First-principles data

At the r²SCAN level, a neutral vacancy on the aluminum sublattice (site 3 of 3) in Al3GaInN5 (space group No. 8) (calculated in a cell of 30 atoms) shows an average outward displacement of the defect's nearest neighbors of 0.257 Å and a maximum host-atom displacement of 0.269 Å.
According to SOGGA, Ni5PdGe3 (space group Amm2) has a volume per atom of 12.0 Å³ per atom.
At the GGA-PBEsol level, Ga2Hg3ZnV2 (space group No. 69) shows an average DOS within approximately ±0.4 eV of the Fermi level of 0.725 states/eV per atom, a VRH shear modulus G of 50.72 GPa, a polycrystalline Young's modulus (Hill) of 133.7 GPa, a highest Γ-point phonon frequency of the simulation cell of 226.6 cm⁻¹, an enthalpy of mixing ΔH_mix from the P4/mmm end members VZn2Ga and VHg2Ga of 29.08 meV atom⁻¹ and a Voigt-Reuss-Hill Poisson ratio ν_VRH of 0.318.
At the r²SCAN level, Si substituting for O in rock-salt BaO (space group Fm-3m) (12.5% Si) shows a total spin magnetic moment of the cell of 2 Bohr magnetons.